First-principles data

EDIP (force field) gives 4H-SiC a relative energy vs. the R3m polymorph of 0.00 meV atom⁻¹.